First-principles data

When the titanium nitride (001)/orthorhombic perovskite-type calcium titanate (001) interface is calculated with r2SCAN+rVV10 with HSE06 band edges, the n-type Schottky barrier height is 0.11 eV.
We ran r2SCAN with HSE06 band edges on Rh2Sn on a 4H-SiC(000-1) substrate (remark: this method failed its lab check) and found that its n-type Schottky barrier height is 1.04 eV and its p-type Schottky barrier height is 2.10 eV.
When the silver(111)/Al-terminated γ-LiAlO2-type lithium aluminate (101) interface is calculated with r2SCAN+rVV10 with HSE06 band edges, the n-type Schottky barrier height is 3.29 eV.
We ran r2SCAN+rVV10 with HSE06 band edges on cobalt aluminide (100) on top of zirconium trisulfide (001) (remark: this method failed a lab check: a barrier's change between two metals on one substrate) and found that its n-type Schottky barrier height is 0.25 eV and its p-type Schottky barrier height is 1.71 eV.